Within rev-vdW-DF2//r²SCAN+rVV10, the reaction O-BBr2* + H2O → O-BBr(OH)* + HBr (co-reactant's ligand exchange; following O-H* + BBr3 → O-BBr2* + HBr; the grafted B is bonded to one O of the surface) on (101) face of α-cristobalite (SiO2) bearing 4.9 single silanols (≡Si–OH) per square nanometre (simulation cell of area 1.63 nm²) (remark: r2SCAN+rVV10 missed its lab check on barriers) is found to have an activation barrier (from the adsorbed state) of 0.40 eV, a transition-state energy (relative to the separated reactants) of -0.66 eV, a reverse barrier (from the adsorbed products) of 0.28 eV and an overall barrier (largest rise from any state to a later one, desorption included) of 0.50 eV.
Within r2SCAN, an O atom (bonded to 1 In and 3 Zn; to 2 In and 2 Zn without the defect; 2.64 Å from the defect) at an O vacancy (charge 0; the missing O was bonded to 4 Zn; nearest metals Zn at 1.2 Å, Zn at 1.5 Å, Zn at 2.6 Å, Zn at 3.0 Å and Zn at 3.0 Å) in amorphous In-Zn oxide (In:Zn = 1:3) (remark: such values missed their lab check; a learned potential made the glass; it may ionize in a larger cell; includes a lasting rearrangement of the glass) is found to have a quadrupole coupling C_Q of ¹⁷O of -2.12 MHz and a field-gradient asymmetry η of 0.17.
Within PBEsol on r²SCAN geometries, V dissolved in hexagonal Zr (zirconium) (space group P6_3/mmc) (remark: the same calculation in r2SCAN missed its lab check on differences between solutes) is found to have an equilibrium activation energy of diffusion by vacancies, from its most stable site of 2.82 eV.
An ordered monolayer of the phosphonic acid C11H25O3P (R-PO(OH)2 → RPO3H* + H*, R = undecyl, H* on a surface anion) on uncoated rutile-phase SnO2(110) was studied in rev-vdW-DF2 (remark: not checked against measurements; sensitive to the slab's thickness; a small difference, which magnifies errors; at one density or more, a proton has passed between the heads, so the equation gives their average form; at one density or more, protons moved, so the layer isn't quite the equation's product), where its reaction energy per added molecule (on going from 2.33 to 3.11 per nm², negative if favourable) equals -3.0 eV.